Calculated properties

1. vanadium metal in Pm-3n, no. 223: TPSS mean density of states in a window of roughly ±0.2 eV centred on EF 1.344 states/eV per atom
2. SnMoS4 in Cm, no. 8: SCAN+rVV10 mean density of states in a window of roughly ±0.2 eV centred on EF 0.281 states/eV per atom
3. Mg2Y2HgAu3 in I4mm, no. 107: TM mean density of states in a window of roughly ±0.2 eV centred on EF 0.546 states/eV per atom
4. ZnSnSe in P3m1, no. 156: HISS mean density of states in a window of roughly ±0.2 eV centred on EF 0.298 states/eV per atom, mean Fermi velocity ⟨vF⟩ 9.214 10⁵ m/s
5. Nb4B2SnP in P-6m2: DFT-r2SCAN mean density of states in a window of roughly ±0.2 eV centred on EF 0.376 states/eV per atom
6. CaNiZnSi2 in I-4m2, no. 119: DFT-HSE06 mean density of states in a window of roughly ±0.2 eV centred on EF 0.276 states/eV per atom, GH 59.52 GPa, VRH Young's modulus 148.2 GPa, C11 174.7 GPa, C12 39.73 GPa, C13 63.39 GPa
7. HfTa4 in C2/m, no. 12: DFT (LDA) mean density of states in a window of roughly ±0.2 eV centred on EF 1.479 states/eV per atom
8. MgHfZnGa in Pmmm, no. 47, +2.25% (010) biaxial strain: DFT-HSE06 mean density of states in a window of roughly ±0.2 eV centred on EF 0.262 states/eV per atom, mean Fermi velocity ⟨vF⟩ 7.489 10⁵ m/s, E_strain 9.427 meV/atom, average of the two in-plane principal stresses (tension taken as positive) 3.692 GPa
9. HfMoInN in P-3m1, no. 164: DFT-HSE06 mean density of states in a window of roughly ±0.2 eV centred on EF 0.454 states/eV per atom
10. TiIn4N5 in I-4m2, no. 119: vdW-DF mean density of states in a window of roughly ±0.2 eV centred on EF 0.349 states/eV per atom
11. Ti4GaSn in P-6m2, no. 187, -4.5% (11-20) biaxial strain: DFT-PBEsol mean density of states in a window of roughly ±0.2 eV centred on EF 0.908 states/eV per atom, E_strain 57.89 meV/atom, average of the two in-plane principal stresses (tension taken as positive) -14.02 GPa
12. Nb2VAu2 in I4/mmm, no. 139: DFT-HSE06 mean density of states in a window of roughly ±0.2 eV centred on EF 0.589 states/eV per atom
13. ReNi8 in I4/mmm, no. 139: optB86b-vdW+SOC mean density of states in a window of roughly ±0.2 eV centred on EF 1.258 states/eV per atom
14. Sc2HfPt3 in Immm, no. 71: HISS mean density of states in a window of roughly ±0.2 eV centred on EF 0.363 states/eV per atom
15. SnGe2 in P-3m1, no. 164, +1% (0001) biaxial strain: DFT-PBEsol mean density of states in a window of roughly ±0.2 eV centred on EF 0.066 states/eV per atom, E_strain 2.053 meV/atom, average of the two in-plane principal stresses (tension taken as positive) 1.204 GPa
16. Hf2TiTe6 in P-3m1, no. 164: DFT (LDA) mean density of states in a window of roughly ±0.2 eV centred on EF 0.415 states/eV per atom